As₂Se₃ in the amorphous state, reaction As-Se + HF → As-F + H-Se of one molecule with one As-Se bond, one representative site, d(As–Se) = 2.41 Å, ∠As–Se–As = 94°, attacked As bound to 3 Se, leaving Se to 2 As | r²SCAN on r²SCAN+rVV10 geometries (remark: not checked against measurements; a learned potential made the glass) | relative energy ΔE of the reactant complex (free gas + empty glass = 0) -0.30 eV
GeSe in the amorphous state, reaction Ge-Ge + HCl → Ge-Cl + H-Ge of one molecule with one Ge-Ge bond, one bond chosen as typical (2.5 Å), attacked Ge coordinated by 3 Se and 1 Ge, leaving Ge by 4 Ge, angles to the bond 82°, 107°, 112° | r²SCAN+rVV10 (remark: not checked against measurements; a learned potential made the glass) | relative energy ΔE of the reactant complex (free gas + empty glass = 0) 0.54 eV
CaMgSi₂O₆ in the amorphous state, reaction Si-O + NH3 → Si-NH2 + H-O of one molecule with one Si-O bond, at one 1.62 Å bond picked for a low transition state, with the attacked Si bonded to 4 O, and the leaving O to 1 Si, 2 Mg and 1 Ca at angles of 77°, 96° and 147° to the bond | rev-vdW-DF2 on r²SCAN+rVV10 geometries (remark: not checked against measurements; a learned potential made the glass; other bonds change too; the search is unsure in glasses with a metal) | relative energy ΔE of the reactant complex (free gas + empty glass = 0) -0.27 eV
ZrO₂ in the amorphous state, reaction Zr-O + H2S → Zr-SH + H-O of one molecule with one Zr-O bond, for one 2.01 Å Zr–O bond chosen for its low-energy transition state, attacked Zr coordinated by 6 O, leaving O by 3 Zr, Zr–O–Zr angles 99° and 151° to that bond | r²SCAN on r²SCAN+rVV10 geometries (remark: not checked against measurements; a learned potential made the glass; other bonds change too; the search is unsure in glasses with a metal) | relative energy ΔE of the reactant complex (free gas + empty glass = 0) 1.59 eV
Ga₂O₃ in the amorphous state, reaction Ga-O + NH3 → Ga-NH2 + H-O of one molecule with one Ga-O bond, a single typical 1.84 Å bond between the attacked Ga (bound to 4 O) and the leaving O (bound to 3 Ga, angles to the bond 114° and 114°) | PBE0-D3(BJ) on r²SCAN+rVV10 geometries (remark: not checked against measurements; a learned potential made the glass; other bonds change too; the search is unsure in glasses with a metal; includes a lasting rearrangement of the glass) | relative energy ΔE of the reactant complex (free gas + empty glass = 0) 0.53 eV
amorphous SiO2 of low density, reaction Si-O + NH3 → Si-NH2 + H-O of one molecule with one Si-O bond, at one 1.61 Å bond picked as typical, with the attacked Si bonded to 4 O, and the leaving O to 2 Si at an angle of 146° to the bond | PBE0-D3(BJ) on r²SCAN+rVV10 geometries (remark: not checked against measurements; the glass is a bond-switching model; the starting state may be no true minimum) | relative energy ΔE of the reactant complex (free gas + empty glass = 0) -0.42 eV
amorphous SiC:H with a hydrogen content of 42 at.% (simulation cell Si₄₀C₄₄H₆₀), reaction Si-C + H2S → Si-SH + H-C of one molecule with one Si-C bond, at one 1.9 Å bond chosen for a low-lying TS, where the attacked Si has 4 C neighbors and the leaving C has 4 Si, at 86°, 121° and 122° to the bond | rev-vdW-DF2 on r²SCAN+rVV10 geometries (remark: not checked against measurements; the glass is a bond-switching model) | relative energy ΔE of the reactant complex (free gas + empty glass = 0) 0.33 eV
hydrogenated amorphous silicon, with 10% H (modelled as H12Si108), reaction Si-Si + CH3OH → Si-OCH3 + H-Si of one molecule with one Si-Si bond, at one 2.47 Å bond picked for a low transition state, with the attacked Si bonded to 4 Si, and the leaving Si to 4 Si at angles of 102°, 104° and 135° to the bond | r²SCAN+rVV10 (remark: not checked against measurements; a learned potential made the glass; other bonds change too; some cells of the glass have a lower form) | relative energy ΔE of the reactant complex (free gas + empty glass = 0) -0.44 eV
amorphous SiBCN with 8% H (modelled as Si28B24N54C8H10), reaction B-N + CH3OH → B-OCH3 + H-N of one molecule with one B-N bond, at one 1.45 Å bond picked for a low transition state, with the attacked B bonded to 3 N, and the leaving N to 1 H and 2 B at angles of 104° and 118° to the bond | r²SCAN on r²SCAN+rVV10 geometries (remark: not checked against measurements; the glass is a bond-switching model; this glass's gap and easiest reactions may be those of defects) | relative energy ΔE of the reactant complex (free gas + empty glass = 0) -0.30 eV
fluorosilicate glass (SiOF) with 7 atomic percent fluorine (model composition Si₃₆F₈O₆₈), reaction Si-O + H2S → Si-SH + H-O of one molecule with one Si-O bond, one representative site, d(Si–O) = 1.62 Å, ∠Si–O–Si = 142°, attacked Si bound to 4 O, leaving O to 2 Si | r²SCAN on r²SCAN+rVV10 geometries (remark: not checked against measurements; the glass is a bond-switching model) | relative energy ΔE of the reactant complex (free gas + empty glass = 0) -0.17 eV
porous organosilicate glass (SiCOH) with a CH3:Si ratio of 2:3 (Si₂₇C₁₈O₄₅H₅₄ model), reaction Si-CH3 + CH3OH → Si-OCH3 + CH4 of one molecule with one Si-CH3 bond, attack on Si bonded to 3 O and 1 C, cleaving one 1.84 Å bond to C that carries 3 H and 1 Si, at 111°, 111° and 112° to that bond, site chosen for low TS energy | rev-vdW-DF2 on r²SCAN+rVV10 geometries (remark: not checked against measurements; the glass is a bond-switching model) | relative energy ΔE of the reactant complex (free gas + empty glass = 0) -0.56 eV
GeSe₂ in the amorphous state, reaction Ge-Se + H2O → Ge-OH + H-Se of one molecule with one Ge-Se bond, one representative site, d(Ge–Se) = 2.39 Å, ∠Ge–Se–Ge = 78°, attacked Ge bound to 4 Se, leaving Se to 2 Ge | PBE0-D3(BJ) on r²SCAN+rVV10 geometries (remark: not checked against measurements; a learned potential made the glass) | relative energy ΔE of the reactant complex (free gas + empty glass = 0) -0.38 eV